DFT results

Task: estimate the DFT (r2SCAN) result for disilicon dinitride oxide [Ima2, orthorhombic].
Answer: ρ 2.88 g cm⁻³, decomposition energy ΔEd (compound minus competing phases) 8 meV per atom and E_coh 6.17 eV/atom
Experimentally, Si2ON2 (orthorhombic, Cmc21) has a density of 2.81 g/cm³ (theoretical (full) density).

Task: estimate the DFT (r2SCAN) result for a (130)-oriented surface of La2BaO4 [Cmcm, orthorhombic].
Answer: ionization potential 3.68 eV

Q: What does DFT (r2SCAN) give for HfZrAg2 [P4mm]?
A: The net spin moment is 0.00 μB per atom.

Task: estimate the r²SCAN+rVV10 result for Cs2SrF4 [I4/mmm].
Answer: modulus of elasticity in shear 14 GPa and elastic modulus 38 GPa

Q: What does r²SCAN+rVV10 give for a (10-11)-oriented surface of TaNaTe2 [P63/mmc, hexagonal]?
A: The surface energy σ is 0.61 J/m2.

Task: estimate the DFT (r2SCAN) result for the (100) surface of La16RuBi11Te4 [I4/mmm].
Answer: r2SCAN E_ads(N2, molecular) -0.38 eV

Q: What does hybrid DFT (HSE06) give for GaLaTe2 [R-3m, rhombohedral]?
A: The computed minimum vertical gap between the valence and conduction bands is 1.90 eV and the computed fundamental gap including spin–orbit effects is 0.81 eV.

Q: What does DFT (r2SCAN) give for NaLaSe2 [C2/m]?
A: The average volume per atom is 28.4 Å3/atom.

Task: estimate the DFT (r2SCAN) result for the (100) surface of MoReO6 [Fm-3m].
Answer: r2SCAN E_ads(H2, molecular) -0.10 eV

Task: estimate the hybrid DFT (HSE06) result for In3NaSe3 [Pnnm, orthorhombic].
Answer: computed minimum vertical gap between the valence and conduction bands 1.35 eV and computed fundamental gap including spin–orbit effects 1.31 eV

Q: What does DFT (r2SCAN) give for Sc4AuZn8Ag3O16 [P-3m1, trigonal] (remark: or more)?
A: The hole effective mass in the heaviest direction is 50 m_e.

Task: estimate the hybrid DFT (HSE06) result for Al4Ga5SbAs6P2 [Imm2, orthorhombic].
Answer: computed minimum vertical gap between the valence and conduction bands 1.15 eV, computed fundamental gap including spin–orbit effects 1.11 eV, ρ 4.38 g cm⁻³ and decomposition energy ΔEd (compound minus competing phases) 20 meV per atom

Q: What does r²SCAN+rVV10 give for Sn2NaSb2 [R-3m, rhombohedral]?
A: The decomposition energy ΔEd (compound minus competing phases) is -6 meV per atom and the electronic density of states at the Fermi level N(EF) is 0.42 per eV per atom.

Q: What does DFT (r2SCAN) give for Be2B5C5 [P21/m, monoclinic]?
A: The computed energy band gap is 0.00 eV.

Task: estimate the DFT (r2SCAN) result for MgSi10B2O24 [Cm, monoclinic].
Answer: modulus of elasticity in shear 21 GPa and elastic modulus 49 GPa

Q: What does DFT (LDA) give for HfZnSi [I4/mmm]?
A: The bulk modulus K is 143 GPa.